Calculated properties

Compound  System  Method  Remark  E_ads for reactive adsorption from the gas phase (negative if exothermic) [eV]
O3 adsorbed on H-terminated Ge(111), with one H on each top Ge atom  coverage 0.80 per nm², reacted: split into O (on Ge) and O2 (on Ge), 1 O-O bond opened  r2SCAN+rVV10  not checked against measurements; other products may be lower  -4.70